DFT results

Formula & Case & Functional & Remark & Binding energy of the Pd 3d5/2 photoemission line (zero at the Fermi level, calibrated using one measured line) [eV] & XPS chemical shift of Pd 3d5/2 from the substrate component [eV] \\
\hline
bare Pd(111) surface & surface Pd atom (bonded to 9 Pd, and to O of the adsorbate; level with the adsorbate-free surface's top heavy atom) beside intact adsorbed hexafluoroacetylacetone (enol), adsorption density 0.95 nm⁻² & RPBE ΔSCF on r²SCAN+rVV10 geometries & its lab check passed, but had no case like this & 335.10 & 0.02 \\